Computed values

- 10^18 cm⁻³ Li-doped ZnTe from growth at 1000 °C and anion share 0: VASP (PBEsol with hybrid band edges) log₁₀ of the free-hole density n_h in cm⁻³ 17.11, acceptor level above the valence band maximum 0.0447 eV, log₁₀ of the solubility C_sol in cm⁻³ 21.08, dopant supersaturation -0.646 eV
- CuScO2, doped with 10^20.5 cm⁻³ Mg, grown at 1100 °C with anion share 1 and copper share 1: HSE06 defect energies in mass-action equilibrium log₁₀ of the free-hole density n_h in cm⁻³ 19.67, log₁₀ of the solubility C_sol in cm⁻³ 20.21, dopant supersaturation 0.143 eV
- 4H-SiC grown at T = 1700 °C with anion share 0.8 and doped with Al to 10^19.6 cm^-3: VASP (PBEsol with hybrid band edges) log₁₀ of the free-hole density n_h in cm⁻³ 17.08, acceptor level above the valence band maximum 0.354 eV, log₁₀ of the solubility C_sol in cm⁻³ 19.60, dopant supersaturation -0.00187 eV
- 10^16.75 cm⁻³ As-doped ZnTe from growth at 750 °C and anion share 0.35: VASP (PBEsol with hybrid band edges) log₁₀ of the free-hole density n_h in cm⁻³ 16.75, acceptor level above the valence band maximum 0.0495 eV, log10 of the compensating charge density in cm⁻³ 12.86, dopant supersaturation -0.858 eV
- ZnTe alloyed with 45% CdTe, co-doped with 10^20.3 cm⁻³ P and 10^19.5 cm⁻³ S and grown at 1000 °C with an anion share of 0.85: our DFT code (r2SCAN) log₁₀ of the free-hole density n_h in cm⁻³ 20.30, log10 of the compensating charge density in cm⁻³ 17.17, log₁₀ of the solubility C_sol in cm⁻³ 19.33, dopant supersaturation 0.497 eV
- Si:Ga (N_Ga = 10^17.2 cm⁻³, T_growth = 850 °C): HSE (25% exact exchange in Si, 33% in Ge) defect energies with mass action log₁₀ of the free-hole density n_h in cm⁻³ 17.15
- Si–30% Ge alloy with boron doping of 10^18.65 cm⁻³, grown at 900 °C under a hydrogen partial pressure of 10^−1.5 bar and post-annealed at 725 °C: VASP (PBEsol with hybrid band edges) log₁₀ of the free-hole density n_h in cm⁻³ 18.65, acceptor level above the valence band maximum 0.0213 eV, dopant supersaturation -0.251 eV
- GaP–InP alloy (20% InP) doped with Be to 10^17.6 cm⁻³, grown at 720 °C, anion share 1 and a hydrogen partial pressure of 10^−1 bar, with a post-growth anneal at 550 °C: VASP (PBEsol) log₁₀ of the free-hole density n_h in cm⁻³ 17.54, acceptor level above the valence band maximum 0.0380 eV, dopant supersaturation -0.396 eV
- C-doped GaAs–5% GaP (doping level 10^16 cm⁻³) annealed at 500 °C after growth at 800 °C in 10^−2 bar of hydrogen at anion share 0.2: our DFT code (r2SCAN) log₁₀ of the free-hole density n_h in cm⁻³ 16.15, acceptor level above the valence band maximum 0.0211 eV, dopant supersaturation 0.365 eV
- ZnTe with 35% CdTe, doped with 10^20.2 cm⁻³ P, grown at 1000 °C with anion share 0.25: VASP (PBEsol) log₁₀ of the free-hole density n_h in cm⁻³ 20.20, log10 of the compensating charge density in cm⁻³ 16.85, log₁₀ of the solubility C_sol in cm⁻³ 20.12, dopant supersaturation 0.0450 eV
- 10^20 cm⁻³ Cd-doped GaAs from growth at 400 °C and anion share 0.65: VASP (PBEsol) log₁₀ of the free-hole density n_h in cm⁻³ 20.00, acceptor level above the valence band maximum 0.0248 eV, dopant supersaturation 0.368 eV
- Si–25% Ge alloy with aluminum doping of 10^19.6 cm⁻³, grown at 900 °C under a hydrogen partial pressure of 10^−1 bar and post-annealed at 300 °C: HSE (25% exact exchange in Si, 33% in Ge) defect energies with mass action log₁₀ of the free-hole density n_h in cm⁻³ 19.60, dopant supersaturation 0.00409 eV
- aluminum-doped 4H-SiC with a doping concentration of 10^19.65 cm⁻³, annealed at 1200 °C after growth at 2000 °C, an anion share of 0.5 and a hydrogen pressure of 10^−1 bar: HSE06 defect energies in mass action (remark: hydrogen from H2 or its compound with the anion, whichever gives it the lower chemical potential) log₁₀ of the free-hole density n_h in cm⁻³ 18.48, log10 of the compensating charge density in cm⁻³ 16.52, dopant supersaturation -0.284 eV
- Si:B (N_B = 10^19.15 cm⁻³, T_growth = 1200 °C): VASP (PBEsol with hybrid band edges) log₁₀ of the free-hole density n_h in cm⁻³ 19.15, acceptor level above the valence band maximum 0.0274 eV, dopant supersaturation -0.377 eV
- Mg-doped (10^18.5 cm⁻³) GaSb alloyed with 10% AlSb and grown at 525 °C with an anion share of 0.2: VASP (PBEsol) log₁₀ of the free-hole density n_h in cm⁻³ 19.13, log10 of the compensating charge density in cm⁻³ 13.64, dopant supersaturation -0.235 eV
- Cd-doped (10^17.55 cm⁻³) GaSe alloyed with 50% InSe and grown at 650 °C with an anion share of 1: VASP (PBEsol with hybrid band edges) log₁₀ of the free-hole density n_h in cm⁻³ 16.45, log10 of the compensating charge density in cm⁻³ 17.25, dopant supersaturation 0.0829 eV
- 10^19 cm⁻³ Cd-doped GaSe from growth at 900 °C and anion share 1: VASP (PBEsol) log₁₀ of the free-hole density n_h in cm⁻³ 18.98, acceptor level above the valence band maximum 0.0635 eV, log10 of the compensating charge density in cm⁻³ 17.17, dopant supersaturation 0.199 eV
- SnSe, doped with 10^17 cm⁻³ Na, grown at 700 °C with anion share 1: our DFT code (r2SCAN) log₁₀ of the free-hole density n_h in cm⁻³ 20.40, acceptor level above the valence band maximum 0.00104 eV, log₁₀ of the solubility C_sol in cm⁻³ 20.67, dopant supersaturation -0.816 eV
- Al/Ge co-doped 4H-SiC (N_Al = 10^18.1 cm⁻³, N_Ge = 10^19.8 cm⁻³, T_growth = 1525 °C, anion share = 0.5): VASP (PBEsol with hybrid band edges) log₁₀ of the free-hole density n_h in cm⁻³ 16.04, acceptor level above the valence band maximum 0.354 eV, dopant supersaturation 0.149 eV
- WSe2 with 10% MoSe2, doped with 10^20.6 cm⁻³ Nb, grown at 1100 °C with anion share 0.6: VASP (PBEsol with hybrid band edges) log₁₀ of the free-hole density n_h in cm⁻³ 20.60, log₁₀ of the solubility C_sol in cm⁻³ 20.85, dopant supersaturation -0.164 eV
- carbon-doped GaP grown at 950 °C and anion share 0 with a dopant concentration of 10^17 cm⁻³: HSE (33% exact exchange) defect energies in mass action log₁₀ of the free-hole density n_h in cm⁻³ 16.98
- 10^17.6 cm⁻³ Zn-doped GaAs from growth at 500 °C and anion share 0.5: VASP (PBEsol) log₁₀ of the free-hole density n_h in cm⁻³ 17.55, acceptor level above the valence band maximum 0.0212 eV, dopant supersaturation -0.767 eV
- CdTe doped with phosphorus (10^17.5 cm⁻³) and indium (10^16.3 cm⁻³) at a growth temperature of 480 °C and an anion share of 0.3: VASP (PBEsol with hybrid band edges) log₁₀ of the free-hole density n_h in cm⁻³ 17.05, log₁₀ of the solubility C_sol in cm⁻³ 16.75, dopant supersaturation 0.211 eV
- AlAs, doped with 10^19 cm⁻³ Cd, grown at 400 °C with anion share 1: our DFT code (r2SCAN) log₁₀ of the free-hole density n_h in cm⁻³ 18.33, log₁₀ of the solubility C_sol in cm⁻³ 17.02, dopant supersaturation 0.475 eV